Formula; Space group; Case; Functional; Remark; Result; measured
Nb4AsP3; No. 25; -4.5% biaxial strain in the (001) plane; DFT (r2SCAN); -; lowest optical phonon at the zone centre (negative if imaginary) 77.87 cm⁻¹; -
KCuS; No. 187; -; r²SCAN0; -; calculated smallest direct gap 2.596 eV; -
CsRb3Se2; No. 115; -; hybrid DFT (HSE06); -; calculated smallest direct gap 2.646 eV; -
CdScSbTe; No. 160; -; PET-OMat-S (machine-learned potential); -; "elastic constant C44 5.41 GPa; Poisson's ratio (Hill average) 0.420; longitudinal speed of sound in a polycrystal 3.125 km/s; transverse speed of sound in a polycrystal 1.158 km/s; elastic Debye temperature 118.2 K"; -
BeZn3S4; No. 215; -; DFT (r2SCAN); -; "lowest optical phonon at the zone centre (negative if imaginary) 97.13 cm⁻¹; mean lattice thermal conductivity at 300 K 18.41 W/(m K); mean lattice thermal conductivity at 300 K with a single isotope of each element 19.89 W/(m K)"; -
CsLiTeCl6; No. 149; -; r²SCAN+D4; without LO-TO splitting; highest zone-center phonon frequency 306 cm⁻¹; -
ZrTi4MoN6; No. 156; -; r²SCAN+SOC; doubtful: it includes the strain energy of another functional's geometry; formation energy -1.63 eV per atom; -
Ti3Te; No. 223; -; HSEsol; -; density of states within about 0.2 eV of the Fermi level 1.032 states/eV per atom; -
zinc(II) bromide; No. 164; -; BEEF-vdW; -; lowest optical phonon at the zone centre (negative if imaginary) 60.44 cm⁻¹; -
thallium metaniobate; No. 160; -; DFT-PBEsol; -; highest zone-centre vibration of the computed cell 842.2 cm⁻¹; -
Ag2Cd2I3Cl3; No. 8; -; PET-OMAD-S (machine-learned potential); -; formation energy -0.65 eV per atom; -
GeSi3; No. 187; -3% biaxial strain in the (0001) plane; DFT (r2SCAN); -; "lattice constant a 3.750 Å; lattice constant c 12.90 Å; density 3.315 g/cm³; mean distance to the nearest neighbour 2.325 Å; shortest distance from Si to its first shell of neighbours 2.316 Å; longest distance from Si to its first shell of neighbours 2.399 Å"; -
cotunnite-type strontium dihydride; -; -; DFT (r2SCAN); -; elastic Debye temperature 379.1 K; -
Ca2AlTaO6; No. 225; -; SG4; -; "lowest optical phonon at the zone centre (negative if imaginary) -190.4 cm⁻¹; mean electronic relative permittivity 4.426; long-wavelength refractive index (mean over directions) 2.104; birefringence (extraordinary less ordinary index) 0.000"; -
InGa2AlN2As2; No. 6; at 6 GPa; DFT (r2SCAN); -; "lattice constant a 6.276 Å; lattice constant b 3.502 Å; lattice constant c 6.285 Å; density 5.798 g/cm³; mean distance to the nearest neighbour 2.097 Å; shortest distance from As to its first shell of neighbours 2.310 Å"; -
Co2Ni3Ag; P4/mmm; +1.5% biaxial strain in the (001) plane, other dimensions held; DFT-PBEsol; -; lowest optical phonon at the zone centre (negative if imaginary) 85.32 cm⁻¹; -
MgCdSe2; I-42d; -; DFT (LDA); -; formation energy -0.89 eV per atom; -
lanthanum oxide fluoride; No. 216; -; B1WC; -; calculated smallest direct gap 6.561 eV; -
CdGeP2; I-42d; on the lattice of CdGeAs2; hybrid DFT (HSE06); -; calculated band gap 0.86 eV; unstrained CdGeP2 (chalcopyrite, I-42d): band gap 1.72 eV (298 K, direct)
K4GaBr5; I4; +2% biaxial strain in the (001) plane; DFT (LDA); -; calculated band gap 3.08 eV; -
Pb2CdI6; No. 162; -; HSE06+D3; without LO-TO splitting; highest zone-center phonon frequency 118 cm⁻¹; -
monoclinic digallium trisulfide; No. 9; -; DFT-PBEsol; -; formation energy -0.69 eV per atom; formation enthalpy -516.3 kJ/mol, or -1.07 eV/atom (298 K)
In2AlSb3; No. 156; -; hybrid DFT (HSE06); -; calculated band gap 0.79 eV; -
NiAlP; No. 216; -; DFT (r2SCAN); without LO-TO splitting; highest zone-center phonon frequency 319 cm⁻¹; -